Calculated properties

the Ti-Nb-Ru compound TiNbRu2 [No. 123] (shear strain of +2.4% between the [100] and [001] directions) was studied in PBEsol, where its density of states within about 0.2 eV of the Fermi energy equals 1.022 states/eV per atom, its average vF equals 3.230 10⁵ m/s, its E_strained − E_unstrained equals 2.417 meV/atom and its τ_shear equals 2.125 GPa.
the W-Ni-Cu compound WNi2Cu [No. 123] was studied in PBEsol, where its bulk resistivity at room temperature equals 9.0 μΩ-cm.
ordered Al0.5In0.5F2 [No. 15] was studied in PBEsol, where its cell volume per atom equals 13.4 Å^3/atom.
Within SCAN0, Na2SnF6 (sodium tin fluoride) [No. 162] (in the unit cell of Na2TiF6) is found to have a computed smallest direct gap of 9.181 eV.
Within r2SCAN, CdMgSeTe [No. 160] (external pressure of 2 GPa) is found to have a cell volume per atom of 29.5 Å^3/atom.
Within OFR2, Cs2NaZnF6 (cesium sodium zinc fluoride) [No. 225] (external pressure of 8 GPa) (remark: doubtful: the average over energy may be far from the value at the Fermi level itself, and can even change the other way) is found to have a density of states within about 0.2 eV of the Fermi energy of 0.910 states/eV per atom.
InGa2AsSb2 [P3m1] (-3.6% biaxial strain in the (0001) plane, other dimensions held) was studied in SevenNet-0 (machine-learned potential), where its E_strained − E_unstrained equals 23.66 meV/atom and its average in-plane stress (tensile positive) equals -3.786 GPa.
Within HSEsol, NaZnAs (sodium zinc arsenide) [No. 194] is found to have a computed smallest direct gap of 1.239 eV.
Within GAM, In6Sb3Te2Se [C2/m] is found to have a computed band gap of 0.00 eV.
GaAl2N3 [P4/nmm] was studied in PET-OMAD-S (machine-learned potential), where its mean phonon thermal conductivity κph at a temperature of 300 K equals 19.29 W/(m·K), its phonon thermal conductivity κph in the plane normal to c at room temperature equals 21.14 W/(m·K), its lattice thermal conductivity κL along c at room temperature equals 15.60 W/(m·K) and its direction-averaged lattice contribution to the thermal conductivity at room temperature with every element isotopically pure equals 19.39 W/(m·K).
Within PBEsol, ScTiNi4Al2 [P4/mmm] is found to have a density of states within about 0.2 eV of the Fermi energy of 0.662 states/eV per atom, a Hill shear modulus of 69.77 GPa, a Young's modulus (Voigt–Reuss–Hill average) of 182.7 GPa, an elastic stiffness constant C11 of 273.2 GPa, an elastic stiffness constant C12 of 82.84 GPa and an elastic stiffness constant C13 of 127.7 GPa.
Within TPSS, the Ir-Rh-Al compound IrRh2Al3 [No. 123] is found to have a density of states within about 0.2 eV of the Fermi energy of 0.282 states/eV per atom.